Q: What does r2SCAN+rVV10 give for trigonal Cs₃Sr₂SnBr₉ [P3̄m1, no. 164]?
A: The electron DOS effective mass is 0.74 m_e, the effective density of states at the conduction band edge at 300 K is 1.6e+19 cm⁻³, the energy difference between the first and second conduction bands is 0.25 eV, the hole effective mass is 5.3 m_e, the hole DOS mass mdh is 7.6 m_e and the effective density of states in the valence band at 300 K is 5.3e+20 cm⁻³.

Task: estimate the r2SCAN+U result for triclinic Cu₂Fe₃V(PO₄)₆ [P1, no. 1].
Answer: electron DOS effective mass 6.6 m_e, effective density of states at the conduction band edge at 300 K 4.2e+20 cm⁻³, gap to the next-higher conduction band in the same spin channel 0.28 eV, energy offset to the CBM of the other spin channel 0.33 eV, hole effective mass 12 m_e and hole DOS mass mdh 5.5 m_e

Task: estimate the r2SCAN result for KYGe2O6 [C2/c].
Answer: electron DOS effective mass 0.48 m_e, effective density of states at the conduction band edge at 300 K 8.4e+18 cm⁻³, energy difference between the first and second conduction bands 1.50 eV, hole effective mass 6.0 m_e, hole DOS mass mdh 6.7 m_e and effective density of states in the valence band at 300 K 4.3e+20 cm⁻³

Q: What does r2SCAN give for trigonal FrAsP₂O₈ [P3̄, no. 147]?
A: The electron DOS effective mass is 1.2 m_e, the effective density of states at the conduction band edge at 300 K is 3.2e+19 cm⁻³, the energy difference between the first and second conduction bands is 2.55 eV, the hole effective mass is 4.1 m_e, the hole DOS mass mdh is 7.8 m_e and the effective density of states in the valence band at 300 K is 5.4e+20 cm⁻³.

Q: What does r2SCAN give for trigonal KNaTiF₆ [P312, no. 149]?
A: The electron DOS effective mass is 41 m_e, the effective density of states at the conduction band edge at 300 K is 6.6e+21 cm⁻³, the energy difference between the first and second conduction bands is 0.00 eV, the hole DOS mass mdh is 41 m_e, the effective density of states in the valence band at 300 K is 6.6e+21 cm⁻³ and the energy separation between the two highest valence bands is 0.00 eV.

Q: What does r2SCAN+rVV10 give for monoclinic KAgScCl₅ [C2/c, no. 15]?
A: The electron DOS effective mass is 2.0 m_e, the effective density of states at the conduction band edge at 300 K is 6.9e+19 cm⁻³, the energy difference between the first and second conduction bands is 0.17 eV, the hole effective mass is 4.8 m_e, the hole DOS mass mdh is 3.7 m_e and the effective density of states in the valence band at 300 K is 1.8e+20 cm⁻³.

Q: What does r2SCAN give for triclinic calcium metagermanate [P1̄, no. 2]?
A: The electron DOS effective mass is 0.45 m_e, the effective density of states at the conduction band edge at 300 K is 7.6e+18 cm⁻³, the energy difference between the first and second conduction bands is 1.46 eV, the hole effective mass is 8.9 m_e, the hole DOS mass mdh is 14 m_e and the effective density of states in the valence band at 300 K is 1.3e+21 cm⁻³.

Q: What does r2SCAN+rVV10 give for C19H16ClNO [P-1]?
A: The electron DOS effective mass is 2.3 m_e, the effective density of states at the conduction band edge at 300 K is 9e+19 cm⁻³, the energy difference between the first and second conduction bands is 0.21 eV, the hole effective mass is 2.0 m_e, the hole DOS mass mdh is 2.4 m_e and the effective density of states in the valence band at 300 K is 9.6e+19 cm⁻³.

Task: estimate the r2SCAN result for rhombohedral SrZr₄(AsO₄)₆ [R3̄, no. 148].
Answer: electron DOS effective mass 7.9 m_e, effective density of states at the conduction band edge at 300 K 5.6e+20 cm⁻³, energy difference between the first and second conduction bands 0.00 eV, hole effective mass 29 m_e, hole DOS mass mdh 23 m_e and effective density of states in the valence band at 300 K 2.8e+21 cm⁻³

Task: estimate the r2SCAN+U result for triclinic ZnNi₂AsO₆ [P1, no. 1].
Answer: electron DOS effective mass 10 m_e, effective density of states at the conduction band edge at 300 K 8e+20 cm⁻³, gap to the next-higher conduction band in the same spin channel 1.77 eV, hole effective mass 6.6 m_e, hole DOS mass mdh 9.0 m_e and effective density of states in the valence band at 300 K 6.8e+20 cm⁻³

Task: estimate the r2SCAN+rVV10 result for monoclinic RbGeCl₂F [P2₁/m, no. 11].
Answer: electron DOS effective mass 8.7 m_e, effective density of states at the conduction band edge at 300 K 6.4e+20 cm⁻³, energy difference between the first and second conduction bands 0.00 eV, hole effective mass 3.3 m_e, hole DOS mass mdh 5.6 m_e and effective density of states in the valence band at 300 K 3.3e+20 cm⁻³

Task: estimate the r2SCAN+rVV10 result for trigonal CsTlSnBr₆ [P312, no. 149].
Answer: electron DOS effective mass 1.6 m_e, effective density of states at the conduction band edge at 300 K 5.3e+19 cm⁻³, energy difference between the first and second conduction bands 2.49 eV, hole effective mass 5.5 m_e, hole DOS mass mdh 5.6 m_e and effective density of states in the valence band at 300 K 3.3e+20 cm⁻³

Task: estimate the r2SCAN+U result for orthorhombic BaLa₂CoO₅ [Immm, no. 71].
Answer: electron DOS effective mass 0.94 m_e, effective density of states at the conduction band edge at 300 K 2.3e+19 cm⁻³, gap to the next-higher conduction band in the same spin channel 0.74 eV, hole effective mass 5.2 m_e, hole DOS mass mdh 8.1 m_e and effective density of states in the valence band at 300 K 5.8e+20 cm⁻³

Q: What does r2SCAN give for monoclinic rubidium fluorosulfite [P2₁/m, no. 11]?
A: The electron DOS effective mass is 5.9 m_e, the effective density of states at the conduction band edge at 300 K is 3.6e+20 cm⁻³, the energy difference between the first and second conduction bands is 0.00 eV, the hole effective mass is 4.8 m_e, the hole DOS mass mdh is 7.7 m_e and the effective density of states in the valence band at 300 K is 5.4e+20 cm⁻³.

Task: estimate the r2SCAN result for monoclinic K₃PdF₆ [P2₁/c, no. 14].
Answer: electron DOS effective mass 7.7 m_e, effective density of states at the conduction band edge at 300 K 5.4e+20 cm⁻³, gap to the next-higher conduction band in the same spin channel 0.00 eV, energy offset to the CBM of the other spin channel 0.54 eV, hole effective mass 13 m_e and hole DOS mass mdh 12 m_e

Q: What does r2SCAN+rVV10 give for rhombohedral RbNa₂PuI₆ [R3, no. 146]?
A: The electron DOS effective mass is 16 m_e, the effective density of states at the conduction band edge at 300 K is 1.6e+21 cm⁻³, the gap to the next-higher conduction band in the same spin channel is 0.01 eV, the energy offset to the CBM of the other spin channel is 1.72 eV, the hole DOS mass mdh is 19 m_e and the effective density of states in the valence band at 300 K is 2.1e+21 cm⁻³.